Computed values

When SnO2 (P3221) is calculated with DFT (LDA), the calculated band gap is 1.6 eV. In experiments on SnO2 (P42/mnm), the band gap is 3.6 eV (n-type).
When Ga4TeSe3 (P3m1, No. 156) is calculated with SevenNet-l3i5+D3(BJ) (machine-learned potential), the incompressibility is 29 GPa.
We ran PBE+D3(BJ) on a 2D slab of ZrSnSSe3 (Cm, No. 8) (1 ML) and found that its VBM depth below vacuum is 6.0 eV.
When the (0001) surface of alpha-Ti (P63/mmc) (4.6 Å film) is calculated with RPBE (remark: doubtful: it includes the strain energy of another functional's geometry), the surface energy per unit area is 1.8 J/m^2. In experiments on Ti (P63/mmc), the mean surface energy is 1.7 J/m².
When the (100) facet of Fe2CoNi intermetallic (Pmma, No. 51) (5.3 Å slab) is calculated with DFT-PBEsol, the magnetic moment is 2.0 Bohr magnetons per atom.
When W4BO (I-4m2) is calculated with RPBE, the density of electronic states g(E) within roughly 0.2 eV on either side of the Fermi level is 0.454 states/eV per atom.
When YRe2SiB (Cmcm) is calculated with DFT-PBEsol, the crystal density is 10.50 g/cm3, the mean nearest-neighbour distance is 2.259 Å, the a is 4.006 Å, the b is 10.73 Å, the lattice constant c is 7.363 Å and the mean interatomic distance between boron and its 2 nearest neighbouring atoms is 2.032 Å.
When a 2D slab of HfSSe (P-3m1, No. 164) (1 ML) is calculated with LDA (VWN), the calculated smallest valence-to-conduction band gap at the same k-point is 1.456 eV.